Computed values

Li2BaMg2Si2 (space group R-3m)
functional: r²SCAN
magnetic moment per atom: 0.00 Bohr magnetons per atom

β-K2CO3 (space group C2/c)
functional: r²SCAN
magnetic moment per atom: 0.00 Bohr magnetons per atom

Ga9As7S2Cl2 (space group Imm2)
functional: vdW-DF3-opt2
magnetic moment per atom: 0.00 Bohr magnetons per atom

layered LiCrO2 (space group R-3m)
functional: HSE
magnetic moment per atom: 0.00 Bohr magnetons per atom

BaC4O4 (space group I-4m2)
functional: r²SCAN
magnetic moment per atom: 0.00 Bohr magnetons per atom

HgNbS2 (space group Pmc21)
functional: r²SCAN+rVV10
magnetic moment per atom: 0.00 Bohr magnetons per atom

Na5Si(PO4)3 (space group R32)
functional: GGA-PBEsol
magnetic moment per atom: 0.00 Bohr magnetons per atom

Na3Y(BO3)2 (space group P212121)
functional: r²SCAN
magnetic moment per atom: 0.00 Bohr magnetons per atom